| Formula | Space group | Method | a-axis length [Å] | Lattice parameter c [Å] | experiment |
|---|---|---|---|---|---|
| wurtzite AlN | P6$_{3}$mc, no. 186 | r²SCAN-L | 3.102 | 4.983 | a = 3.112, c = 4.98 Å |